Computed values

We ran PET-OMAD-S (machine-learned potential) on tetragonal Hg4ZnSeTe4 in I-4m2 and found that its shear modulus (Hill average) is 13.56 GPa, its Young's modulus (Hill average) is 36.87 GPa, its elastic constant C11 is 66.84 GPa, its elastic constant C12 is 25.16 GPa, its elastic constant C13 is 38.67 GPa and its elastic constant C33 is 54.32 GPa.

We ran SevenNet-0 (machine-learned potential) on rhombohedral CaLi4As2 (calcium lithium arsenide) in R-3m and found that its elastic constant C44 is 21.18 GPa, its Poisson's ratio (Hill average) is 0.245, its longitudinal speed of sound in a polycrystal is 5.156 km/s, its transverse speed of sound in a polycrystal is 2.995 km/s and its elastic Debye temperature is 376.4 K.